{"compound": "GeCrTe₃", "system": "2D sheet, +3.2% biaxial strain in its plane", "method": "PBEsol", "ionization potential (IP) [eV]": 5.27}
{"compound": "WSeTe", "system": "2D sheet, +1% biaxial strain in its plane", "method": "HSE06@PBE", "remark": "doubtful", "ionization potential (IP) [eV]": 4.74}
{"compound": "GaN", "system": "2D sheet", "method": "revPBE+D3", "ionization potential (IP) [eV]": 5.15}
{"compound": "SnSSe", "system": "2D sheet", "method": "PBE", "ionization potential (IP) [eV]": 6.19}
{"compound": "SnSe", "system": "2D sheet", "method": "PBE", "ionization potential (IP) [eV]": 4.25}
{"compound": "InSbTe₃", "system": "2D sheet, -2% uniaxial strain along a shortest lattice vector", "method": "PBE", "remark": "doubtful: the cells may differ in a second way, such as a distortion that only some of them made, so their differences needn't come from the stated change", "ionization potential (IP) [eV]": 4.95}
{"compound": "HfSSe", "system": "sheet", "method": "PBE", "ionization potential (IP) [eV]": 5.81}
{"compound": "GaP", "system": "2D sheet", "method": "HSE06@PBE", "ionization potential (IP) [eV]": 5.81}